We ran ωB97M-V//ωB97X-D3(BJ) on gaseous CoF2Cl (name: chlorodifluorocobalt) and found that its E(anion, optimized) − E(anion, neutral geometry) is -0.40 eV.
We ran r²SCAN+rVV10 on a surface O atom (bonded to Si, and to Ta of the adsorbate; 0.3 Å below the adsorbate-free surface's top heavy atom) beside the adsorbed product of the step Ta-O-H* + Hf(NMe2)4 → Ta-O-Hf(NMe2)3* + HNMe2 (earlier: TaCl5 binds at O-H and loses Cl as HCl, then H2O replaces the grafted group's Cl with OH, releasing HCl (four times)) on α-cristobalite SiO2 (101) with silanol number αOH = 4.9 nm⁻² (single silanols) (coverage 0.61 × 10¹⁴ cm⁻²) (remark: the product may have lower forms) and found that its bonded O–Si distance is 1.60 angstrom and its interatomic distance of the O-Ta bond (substrate to adsorbate) is 1.95 angstrom.